First-principles data

| compound | method | remark | result |
|---|---|---|---|
| Pd(001) on a 4H-structured SiC(11−20) substrate | r2SCAN+rVV10 | this method failed its lab check | W_sep 3.59 J/m²; W_adh (upper limit 2 × metal surface energy) 3.59 J/m²; contact angle 45 degrees |
| Ir(111) on a Li3PO4(110) substrate | r2SCAN+rVV10 | this method failed a lab check: a work of adhesion's change between two substrates | W_sep 0.70 J/m²; W_adh (upper limit 2 × metal surface energy) 0.70 J/m²; contact angle 139 degrees |
| Fm-3m Rb2PbCl6(100) on I-42m Zr3GeO8(001) | r2SCAN+rVV10 | - | W_sep 0.26 J/m²; shortest interatomic distance across the interface 2.96 Å; interface dipole potential -1.36 eV |
| PdS2(001) on a ScVO4(101) substrate | r2SCAN+rVV10 | - | W_sep 0.41 J/m²; shortest interatomic distance across the interface 2.75 Å; interface dipole potential -0.13 eV |
| RhTe(10-11) on a Mg2V2O7(001) substrate | r2SCAN+rVV10 | this method failed a lab check: work of separation | W_sep 0.45 J/m² |
| Co2FeSi(100) on a ZrSiSe(001) substrate | r2SCAN+rVV10 | - | W_sep 1.83 J/m²; shortest interatomic distance across the interface 2.26 Å; work function difference (Co2FeSi minus ZrSiSe) -0.63 eV |
| ZnSnP2(110) on a ZnSe(110) substrate | r2SCAN+rVV10 | - | W_sep 1.44 J/m²; shortest interatomic distance across the interface 2.31 Å; interface dipole energy -0.02 eV |
| BaSrTi2O6(100) [perovskite (110)] on a rhombohedral LaAlO3(10-14) substrate | r2SCAN+rVV10 | - | W_sep 3.48 J/m²; shortest interatomic distance across the interface 1.90 Å; interface dipole potential -0.39 eV |